| Crystal | Case | Method | Remark | Shortest O-Rh distance from the solute [Å] | Q_Bader(O solute) [e] | Volume of the Voronoi polyhedron around the O solute [Å3] |
|---|---|---|---|---|---|---|
| O at the Rh(111)/TiN(111) coincidence interface with N-terminated TiN | most stable site, one solute atom per 1.00 nm², matched at 16:13 surface cells, rotated by 13.9°, TiN strained by -0.4% and -0.4% | DFT (r2SCAN) | an idealized interface, with no sites tried inside the TiN | 1.97 | -0.81 | 12.6 |
| O segregated at the Σ5 (210)[001] symmetric tilt grain boundary in fcc Rh | most stable site, one solute atom per 0.81 nm² | DFT (r2SCAN) | - | 1.99 | -0.91 | 11.3 |